C1 Hf4 N1 (space group I41md), (110) face, 8.0 Å thick film
functional: HSE06
electron work function: 3.3 eV

Al1 As1 C2 Nb4 (space group P-6m2), (11-20) face, 8.0 Å thick film
functional: SevenNet-0 (machine-learned potential)
specific surface energy: 2.0 J/m^2